Zr4C2NO (space group #166), neutral H in an interstitial position, 32-atom host supercell; DFT-LDA; N(E) within ~0.4 eV of EF 0.306 states/eV per atom
YbCeSe3 (space group #63), (110) slab, film 3.8 angstroms in thickness; HSE06 hybrid DFT (remark: doubtful: this k-mesh is coarse for a metal); VBM depth below vacuum 5.5 eV
Na2CaSnBr6 (space group #146), Hg incorporated on the Na sublattice (site 2 of 2), 1 of 6 replaced; MACE-MPA-0 (machine-learned potential); substitution energy E_sub 3.1 eV
SrGeF6 (space group #166), (11-20) slab, film 10.7 angstroms in thickness; r²SCAN+rVV10; electron affinity (EA) 3.1 eV